Compound	Space group	System	Method	Remark	Result
ZrC	Fm-3m	Co on Zr's site, rich limits set by the pure elements or spontaneous vacancies, ignoring other compounds	RPBE on r²SCAN geometries	not checked against measurements	heat of solution of bulk cobalt at the Zr-rich limit 4.46 eV; heat of solution of bulk cobalt at the C-rich limit 3.59 eV
reaction Al(hfac)I2* → AlI2* + hfac* on Al/Cu-terminated η2-CuAl(001) (axes b < c < a)	-	hfac: hexafluoroacetylacetonate	harmonic transition-state theory on rev-vdW-DF2	this method missed its lab check on barriers; DFT didn't follow the whole path	log10 of the forward rate constant in s⁻¹ at 200 °C 7.0; log10 of the forward rate constant in s⁻¹ at 300 °C 8.2; log10 of the forward rate constant in s⁻¹ at 400 °C 9.0; log10 of the reverse rate constant in s⁻¹ at 300 °C, per site at unit coverages 8.5; log10 γ at 300 °C, γ = reaction probability per gas-surface collision 0.0
zinc-blende GaP	F-43m	Mg_Ga-v_P associate, most stable configuration of each charge state	r2SCAN meta-GGA	not checked against measurements	P_min (q = -1, EF at VBM), lowest principal value of the elastic dipole tensor Pij (P > 0 for expansion) -10.2 eV; middle of the three eigenvalues of the elastic dipole P, charge state q = -1, Fermi level pinned at the VBM, P > 0 for expansion -9.3 eV; maximum eigenvalue of the elastic dipole tensor Pij for q = -1 and EF = E_VBM (positive = expansive) -0.3 eV
amorphous In-Zn oxide (In:Zn = 2:1)	-	O atom (bonded to 3 In and 2 Zn; 2.79 Å from the defect) at an O vacancy (charge +2; the missing O was bonded to 3 In; nearest metals In at 1.9 Å, In at 2.2 Å, In at 2.5 Å, In at 3.0 Å and In at 3.2 Å)	r2SCAN meta-GGA	not checked against measurements; a learned potential made the glass; without the cell's charged background, about 0.2 eV higher per unit of positive charge; with the core hole its sign may differ	initial-state O 1s binding energy relative to the average for oxygen in the defect-free film 0.23 eV; initial-state oxygen 1s core-electron binding energy minus that of the same atom without the defect 0.01 eV
Si0.5Ge0.5(100) with Si–OH and Ge–H on every dimer, alternating sides along the dimer row	-	I atom (in H2ISi; bonded to Si; accepting an H bond from O) of reacted SiH2I2 (split into H2ISi (on Ge) and I (on Si)), at a coverage of 0.82/nm²	PBEsol ΔSCF on r²SCAN+rVV10 geometries	not checked against measurements; one random arrangement of the alloy; other products may be lower	I 3d5/2 binding energy minus that of I bonded to Si in gaseous SiH2I2 -1.94 eV
Si2Cl6 adsorbed on hydroxylated bixbyite In2O3(111), with 3.4 bridging OH per nm²	-	coverage 0.56 per nm², intact	ωB97M-V//r²SCAN+rVV10	not checked against measurements; at best metastable, as a reacted form is lower in r2SCAN+rVV10; a bond of the surface opens	E_ads (negative for stable adsorption) -2.06 eV
Si–O bond scission in aqueous Si(OSiH3)2F-OSiH3, a molecular model of SiO2, by H2O with the aid of H3PO4	-	1 M etchant, 3 more waters treated explicitly, associative channel	ωB97M-V/C-PCM//B3LYP-D4	this method missed its lab check	Gibbs free energy change from the separated reactants to the second intermediate, an adduct, at 25 °C 54.5 kJ mol⁻¹
a single Ge adatom on monolayer 1T-SnS2	-	-	r²SCAN+rVV10	not checked against measurements; may depend on the cell and k-mesh	adsorption energy relative to the free atom (negative = bound) -2.400 eV
gaseous SiH3Br	-	name: bromosilane	G0W0@ωB97X-D3(BJ)//ωB97X-D3(BJ)	-	EB of occupied level 1 (numbered from the HOMO, degenerate levels grouped) 11.0 eV; EB of occupied level 2 (numbered from the HOMO, degenerate levels grouped) 13.0 eV; EB of occupied level 3 (numbered from the HOMO, degenerate levels grouped) 13.6 eV; EB of occupied level 4 (numbered from the HOMO, degenerate levels grouped) 18.5 eV
α-Al2O3	-	Ge_Al-Zn_Al associate, charge +1, spin 1/2, about C1 symmetry, nucleus: Ge with 6 O at 1.81 to 1.96 Å, part of the defect, 3.22 Å from the atom with the most spin	HSE06 hybrid DFT	the isotropic part lacks core polarization	isotropic component of the germanium-73 hyperfine tensor 1.19 MHz; ⁷³Ge axial hyperfine parameter b (defined by A∥ = a + 2b) -0.04 MHz
amorphous In-Zn oxide (In:Zn = 1:5)	-	Zn atom (bonded to 5 O; to 4 O without the defect; 3.67 Å from the defect) at interstitial H (charge -1; as a hydroxyl; nearest metals Zn at 2.5 Å, Zn at 2.5 Å, Zn at 2.5 Å, Zn at 2.6 Å and Zn at 3.1 Å)	LAK on r²SCAN geometries	such values missed their lab check; a learned potential made the glass; it may ionize in a larger cell; metals trap two of the electrons, and in HSE06 such forms are almost never as stable as charge +1; the sign means little, as η is near 1	⁶⁷Zn quadrupole coupling constant (C_Q) 13.4 MHz
the aqueous cleavage of the Si-O bond of Si(OH)3-OPO(OH)2 (a cluster model of phosphosilicate glass) by OH⁻ with N(CH3)4⁺	-	3 further explicit waters, etchant at 1 mol/L, its parts already together, associative path	ωB97M-V/C-PCM//B3LYP-D4	this method missed its lab check	Gibbs free energy of association of the separated reactants into the reactant complex at 25 °C -109.8 kJ mol⁻¹; activation free energy ΔG‡ from the isolated reactants to TS1 at 25 °C (H transfer with formation of the Si-O bond) -54.2 kJ mol⁻¹; free energy of the adduct intermediate relative to the isolated reactants at 25 °C -73.9 kJ mol⁻¹; relative free energy of TS2 at 25 °C (Si-O cleavage, separated reactants taken as zero) -59.5 kJ mol⁻¹; Gibbs energy ΔG of the post-reactive complex relative to the reactants at infinite separation (25 °C) -103.2 kJ mol⁻¹
gas-phase dissociative electron attachment e⁻ + triaz → (CH3)2CHNN⁻ (as loosely held pieces) + NiPr	-	parent molecule: the neutral radical of the 1,3-diisopropyltriazenido ligand	CCSD(T)//ωB97X-D3(BJ)	not checked against measurements	thermochemical threshold Eth(0 K) 0.93 eV
a-InGaO (In:Ga = 1:1)	-	O atom (bonded to 1 In and 2 Ga; 3.61 Å from the defect) at interstitial H (charge +1; as a hydroxyl; nearest metals Ga at 2.4 Å, Ga at 2.5 Å, Ga at 2.5 Å, Ga at 2.6 Å and In at 3.2 Å)	r2SCAN meta-GGA	not checked against measurements; a learned potential made the glass; without the cell's charged background, about 0.2 eV higher per unit of positive charge; with the core hole its sign may differ	initial-state O 1s binding energy relative to the average for oxygen in the defect-free film 0.34 eV; initial-state oxygen 1s core-electron binding energy minus that of the same atom without the defect 0.19 eV
Si dangling bond back-bonded to two Si and one O near the HfO2/Si(001) interface	-	0.4 Å into the Si from interface 1, the upper (001) face of Si against HfO2, total charge 0, reaction: Si-H + H′2 → Si-H′ + HH′	HSE06 hybrid DFT	one path at one site in one model; this method missed its lab check	energy of the reaction's starting structure, taking the isolated uncharged passivated site plus H2 in vacuum as zero 0.27 eV; energy of the activated complex (ref. charge-neutral passivated site alone and free H2) 2.33 eV
ferroelectric LiTaO3	R3c	Sr on Ta's site	r2SCAN meta-GGA	this charge state isn't settled	Bader charge of the Sr atom in charge state +3 1.64 e; Bader charge of the Sr atom in charge state +1 1.64 e; Bader charge of the Sr atom in charge state -3 1.58 e
AgCl(100)	-	reaction Ag* + Cl* + H(Me2amd)(g) → Ag(Me2amd)* + HCl(g) (Me2amd = N,N'-dimethylacetamidinate) at a top Ag atom (originally bonded to 4 Cl), lateral cell area of 1.81 nm²	rev-vdW-DF2//r²SCAN+rVV10	not checked against measurements; the whole slab distorted, so it may not be the real surface	energy of reaction for ligand uptake 0.33 eV
a-InGaO (In:Ga = 1:2)	-	O atom (neighbours Ga at 1.85 Å (which has 4 O), In at 2.10 Å (5 O), In at 2.16 Å (5 O)), defect-free, melt-quenched sample 5	r2SCAN meta-GGA	not checked against measurements; a learned potential made the glass	initial-state O 1s binding energy relative to the average for oxygen in the defect-free film 0.28 eV
clean (010) surface of β-Ga2O3	-	surface Ga atom (bonded to 3 O, and to Cl of the adsorbate; 0.1 Å below the adsorbate-free surface's top heavy atom; one of 2 alike) beside reacted MoO2Cl2 (split into ClMoO2 (on Ga and O) and Cl (on Ga)), at a coverage of 0.73/nm²	r²SCAN on r²SCAN+rVV10 geometries	the surface is metastable, as it has a lower form; other products may be lower	Bader charge on Ga in the ground state 1.83 e; Bader charge on Ga in the core-hole state, including the charge of the hole 2.16 e; spread of initial-state Ga 2p3/2 binding-energy shifts over like sites (maximum minus minimum) 0.37 eV
C substituting for O near the a-HfO2/a-InGaZnO4 interface	-	6.7 Å into the a-InGaZnO4 from interface 1	HISS	one site in one model; a metastable level in HSE06; a nearby site is lower; a lower state of another sort isn't counted; includes a wider rearrangement of the stack; the same calculation in HSE06 missed its lab check	(+3/+2) charge transition level above the a-InGaZnO4 VBM 1.45 eV
interstitial O near the interface of SiO2 on the polar faces of Al0.25Ga0.75N	-	5.1 Å into the Al0.25Ga0.75N from interface 2, the N face, (000-1), of Al0.25Ga0.75N against SiO2, bonded to 2 Al + 2 Ga at charge +2, bonded to 3 Al at charge -2	HSE06 hybrid DFT	one site in one model	total spin magnetization in charge state -1 1 Bohr magnetons; d_min of the O atom (bond to Al, q = -1) 1.703 Å; IAO charge of the O atom, charge state -1 -0.84 e; largest Hirshfeld atomic magnetic moment, on N, in charge state -1 0.62 Bohr magnetons
GaN(10-10) clean surface	-	reaction Al(CH3)3(g) → Al(CH3)2* + CH3* (dissociative adsorption; Al(CH3)2 goes to the N atom and CH3 to the Ga atom) at two top atoms that face each other across a trough (bare Ga and bare N), 1.32 nm² slab cell	r²SCAN+rVV10	-	length of the newly formed Al-N bond in the product 1.89 Å; length of the newly formed C-Ga bond in the product 2.00 Å
rutile O2Sn	-	In_Sn-In_Sn associate, charge 0, spin 1, about Cs symmetry, nucleus: Sn with 6 O at 2.01 to 2.16 Å, 5.13 Å from the atom with the most spin	DD-PBE0 on HSE06 geometries	-	Voronoi spin population of the atom -0.006 electrons
Cl in bcc W at the Σ = 3 symmetric tilt boundary, GB plane (111), rotation axis [1-10]	-	most stable interstitial site, solute coverage of 1 atom per 0.70 nm²	r2SCAN meta-GGA	this method missed its lab check	impurity segregation energy with respect to the substitutional position in bulk W (negative = attractive) -2.49 eV
amorphous indium tungsten zinc oxide (In:W:Zn = 3:1:2 in atomic ratio) with interstitial hydrogen	-	averaged across sites	r2SCAN meta-GGA	a learned potential made the glass; not checked against measurements; the RPA puts such levels lower in energy; single trapped electrons weren't searched, and may be lower in hybrids	(+1/-1) level's depth below the conduction band minimum -0.25 eV; Ec − E(+1/-1), both charge states taken after any downhill hop -0.25 eV; position of the (+1/-1) defect level below the bottom of the conduction band (hydride centres only in the -1 state) -0.51 eV
bare 4H-SiC(11-20)	-	etch step CHF3(g) → CF2 (on 1 C and 1 Si) + F (on 1 Si) + H (on 1 C) (CHF3 breaking its C-F bond), 1.07 nm² cell	rev-vdW-DF2//r²SCAN+rVV10	not checked against measurements; other bonds change too	ΔE‡ relative to the adsorbed state 0.18 eV; transition-state energy vs. reactants at infinite separation -0.17 eV; reverse barrier 2.84 eV; overall barrier (largest rise from any state to a later one) 0.18 eV
SiTi	Pnma	zinc diffusion via vacancies, Si-site substitution plus Si vacancy, b < c < a cell convention	optB86b-vdW on r²SCAN geometries	the same calculation in r2SCAN missed its lab check	extrinsic diffusion activation energy (fixed vacancy concentration) 2.85 eV
ZrSiO4	I41/amd	P on Si's site next to a vacancy of O, charge 0, spin 1/2, about Cs symmetry, nucleus: Zr with 7 O at 2.12 to 2.28 Å, 3.67 Å from the atom with the most spin	r²SCAN on HSE06 geometries	hardly checked against measurements for such a metal; much of the isotropic part may be the PAW potential's error; the isotropic part is numerically unsure by about 3 MHz; the orbital term is left out, and may be large; the isotropic part lacks core polarization; in a test radical the isotropic part was over 25% off the all-electron value	isotropic hyperfine parameter a for zirconium-91 4.20 MHz
amorphous In-Ga-Zn oxide (In:Ga:Zn = 1:3:2)	-	O atom (bonded to 1 In and 2 Ga; 2.77 Å from the defect) at an O vacancy (charge +2; the missing O was bonded to 1 In and 2 Ga; nearest metals Ga at 2.4 Å, In at 2.5 Å, Ga at 2.5 Å, Zn at 2.9 Å and Zn at 3.3 Å)	HSE06 on r²SCAN geometries	such values missed their lab check; a learned potential made the glass	¹⁷O quadrupole coupling constant (C_Q) 6.18 MHz
bare Cu2O (111) substrate	-	Cl atom (bonded to Si, and to Cu of the surface) of intact adsorbed SiMe3Cl, at a coverage of 0.81/nm²	PBEsol ΔSCF on r²SCAN+rVV10 geometries	not checked against measurements; another termination may be more stable; the surface is metastable, as it has a lower form; includes a rearrangement of the slab; at best metastable, as a reacted form is lower	ΔBE(Cl 2p3/2) relative to gas-phase (CH3)3SiCl (Cl bonded to Si) 0.19 eV
SiO2 on Si0.5Ge0.5(001) strained to Si	-	Si dangling bond (backed by two Si and one Ge, a centre of the Pb family) with N in place of the Si near the interface, 0.9 Å into the Si0.5Ge0.5 from interface 1	HSE06 hybrid DFT	one site in one model; this method missed its lab check	isotropic Ge-73 hyperfine coupling constant of the atom with the largest spin density, charge state -1 -282.7 MHz
luzonite-type AlAs4Ga3	-	point defect Rh_Al, ordered phase of the alloy	r2SCAN meta-GGA	-	Bader charge of the Rh atom in charge state +2 -0.05 e; Bader charge of the Rh atom in charge state +1 -0.04 e; Bader charge of the Rh atom in charge state -2 -0.15 e